Crystal & Case & Method & Remark & Fluorine–molybdenum bond length [Å] & F–Al bond length to the surface [Å] & Height above the topmost non-hydrogen atom of the adsorbate-free surface [Å] \\
\hline
OH-terminated amorphous Al2O3 (7.2 OH nm⁻²) & F atom (bonded to Mo, and to Al of the surface) of intact adsorbed MoF6, at a coverage of 0.90/nm² & r2SCAN+rVV10 & one small patch, and a learned potential made the glass; the surface is metastable, as it has a lower form; includes a rearrangement of the slab; at best metastable, as a reacted form is lower; a bond of the surface opens & 2.12 & 1.83 & -0.6 \\